Computed values

SiH2I2 adsorbed on Si-terminated IrSi(011) (axes b < a < c) with 7.6 Si per nm² adsorbed beforehand, A = 1.57 nm² by rev-vdW-DF2 => intramolecular I–Si bond length of the adsorbed species 2.47 Å, intramolecular Si–H bond length of the adsorbed species 1.49 Å